CuNbS3 in Pnma by DFT-r2SCAN => maximum polar LO phonon wavenumber 440 cm-1
Y$_2$WO$_6$ in P2$_1$2$_1$2$_1$, at 300 kelvin by DFT-r2SCAN => cubic-to-harmonic force ratio in percent at classical thermal displacements 14, four-phonon scattering as a percentage of all scattering of heat-carrying phonons 4, coherence contribution to lattice thermal conductivity in percent 13
Ca6Sn2Ge in P-62m, at 600 K by DFT-r2SCAN => 50% thermal conductivity accumulation frequency at 100 nm grain size 47 cm-1, 90% thermal conductivity accumulation frequency at 100 nm grain size 132 cm-1
LaTaO4 in Pbca, electrons by HSE06 with spin–orbit coupling => maximum power factor per unit relaxation time (PF/τ) at 300 K 11 ×10¹⁰ W/(m K² s), maximum power factor per unit relaxation time (PF/τ) at 600 K 21 ×10¹⁰ W/(m K² s), maximum power factor per unit relaxation time (PF/τ) at 900 K 31 ×10¹⁰ W/(m K² s)
ordered W$_{0.5}$Mo$_{0.5}$S$_2$ in P-3m1, conduction electrons by HSE06 with spin–orbit coupling => thermoelectric power (TEP) at 900 K with doping of 1e+18 per cubic centimetre -707 μV K⁻¹, thermoelectric power (TEP) at 900 K with doping of 1e+19 per cubic centimetre -510 μV K⁻¹, thermoelectric power (TEP) at 900 K with doping of 1e+20 per cubic centimetre -316 μV K⁻¹, thermoelectric power (TEP) at 900 K with doping of 1e+21 per cubic centimetre -142 μV K⁻¹
AuO in C2/c, at 300 kelvin by DFT-r2SCAN => median heat-carrier speed in the most thermally conductive direction 1.5 km/s, median phonon lifetime (heat-carrying modes, κ$_{max}$ direction) 25 ps
HfZrSi$_2$O$_8$ in I-4m2, at 600 kelvin by DFT-r2SCAN => median mean free path of heat-carrying phonons 28 nm, median v$_g$ (heat carriers) 3.8 km/s, median lifetime of the phonons responsible for heat conduction 6.8 ps
TbNiIn$_2$ in Cmcm by DFT-r2SCAN => Tb RMS displacement per axis at 0 K 0.036 Å, Ni RMS displacement per axis at 0 K 0.046 Å, In RMS displacement per axis at 0 K 0.038 Å
MnSe$_2$I$_{12}$ in C2/m by r²SCAN+U+rVV10 => distance between the nearest selenium and iodine atoms 2.67 Å, distance between the nearest manganese and iodine atoms 2.81 Å
ordered Sr$_{0.5}$Ca$_{0.5}$S in R-3m, holes by HSE06 with spin–orbit coupling => thermoelectric power (TEP) at 900 K with doping of 1e+18 per cubic centimetre 711 μV K⁻¹, thermoelectric power (TEP) at 900 K with doping of 1e+19 per cubic centimetre 513 μV K⁻¹, thermoelectric power (TEP) at 900 K with doping of 1e+20 per cubic centimetre 320 μV K⁻¹, thermoelectric power (TEP) at 900 K with doping of 1e+21 per cubic centimetre 151 μV K⁻¹
gamma-In2Se3 in P61 by r²SCAN with spin–orbit coupling => intrinsic carrier density at 900 K 4.8e+15 per cm³
CsCl-type LiAg in Pm-3m by DFT-r2SCAN => vib. free energy (50 K) 36 meV atom⁻¹, vib. free energy (100 K) 30 meV atom⁻¹, vib. free energy (200 K) 8 meV atom⁻¹, vib. free energy (298 K) -23 meV atom⁻¹, vib. free energy (600 K) -162 meV atom⁻¹, vib. free energy (1000 K) -404 meV atom⁻¹
CuGaSeS in I212121, at 600 K by DFT-r2SCAN => 50% thermal conductivity accumulation frequency at 100 nm grain size 46 cm-1, 90% thermal conductivity accumulation frequency at 100 nm grain size 87 cm-1
AgAl3As2Te2 in P-4m2 by r²SCAN+rVV10 (remark: without LO-TO splitting) => highest phonon wavenumber at q = 0 (without LO–TO splitting) 381 cm-1
Ta$_2$Pt$_3$S$_8$ in Pbam, conduction electrons by r²SCAN with spin–orbit coupling (remark: The undoped crystal's own electrons and holes change the coefficient by 10 μV/K or more up to 10¹⁹ per cm³ at 900 K, and the second set's often at heavier doping and lower temperature too. Those values hang on the gap, and on giving electrons and holes the same relaxation time. r2SCAN usually makes a gap too narrow. HSE06 gives these bands a gap of 1.15 eV) => thermoelectric power (TEP) at 300 K with doping of 1e+18 per cubic centimetre -521 μV K⁻¹, thermoelectric power (TEP) at 300 K with doping of 1e+19 per cubic centimetre -326 μV K⁻¹, thermoelectric power (TEP) at 300 K with doping of 1e+20 per cubic centimetre -156 μV K⁻¹, thermoelectric power (TEP) at 300 K with doping of 1e+21 per cubic centimetre -30 μV K⁻¹
CaAl$_2$O$_4$ in P2$_1$ by DFT-r2SCAN => high-frequency dielectric constant 2.77, ionic dielectric constant ε$_{ion}$ 5.97, real part of the refractive index 1.67, optical anisotropy Δn 0.014, reflectance R (hν < E$_g$) 0.062, clamped-ion polarisability 7.92 Å³ per formula unit [measured: CaAl2O4 (P21/c): refractive index = 1.643 (at 589 nm, single value), size of the birefringence = 0.02 (single crystal, at 589 nm)]